Simulation summary

RPBE gives Mo self-diffusion in bulk Mo (remark: the same calculation in r2SCAN missed its lab check) a migration barrier of the Mo self-interstitial of 0.06 eV. LDA predicts that polar Pca2₁ HfO2 containing Nd on 6.25% of cation sites together with compensating O-site vacancies on 1.56% of O sites ((111) film with εxx = εyy = 0% in the film plane, one Hf30Nd2O63 SQS supercell, all polar units switched together via the tetragonal phase) (remark: not checked against measurements; the tetragonal structure is distorted) has a polarization switching barrier of 60.6 meV per formula unit, a reaction energy of polarization switching, E_final − E_initial, without dopant rearrangement of 32.8 meV per formula unit and a ½ΔP on switching, c-axis component of 51.1 μC/cm2.